{"formula": "TlCdRhCl6", "sg": "P312", "xc": "HSE06", "calculated band gap [eV]": 3.28}